| compound | case | method | remark | number of s electrons gained within the atom's sphere on introducing the defect |
|---|---|---|---|---|
| amorphous InGaZnO4 of low density (5.53 g/cm³) | In atom (with a share of the trapped electrons; neighbours O at 2.14, 2.21, 2.30 and 2.42 Å; nearest metal Zn at 2.61 Å; 4.13 Å from the defect) at an O vacancy holding one H (charge -1; as H on metal; the missing O was bonded to 1 Ga and 2 Zn; nearest metals Ga at 1.6 Å, Zn at 2.4 Å, Zn at 2.8 Å, Zn at 3.3 Å and Ga at 3.3 Å) | r2SCAN meta-GGA | a learned potential made the glass; metals trap two of the electrons, and in HSE06 such forms are almost never as stable as charge +1 | 0.17 |